DFT-r2SCAN run on amorphous InGaZnO4, O atom (bonded to 2 In and 1 Zn; to 2 In, 1 Ga and 1 Zn without the defect; 3.70 Å from the defect) at interstitial H (charge +1; as a hydroxyl; nearest metals Ga at 2.6 Å, In at 2.6 Å, Zn at 2.6 Å, Zn at 2.9 Å and Ga at 3.2 Å) (remark: not checked against measurements; a learned potential made the glass; includes a lasting rearrangement of the glass; without the cell's charged background, about 0.2 eV higher per unit of positive charge; with the core hole its sign may differ) finished: initial-state chemical shift of the O 1s binding energy from its mean in the defect-free film = -0.17 eV, initial-state ΔBE(O 1s) vs. the same atom without the defect = -0.16 eV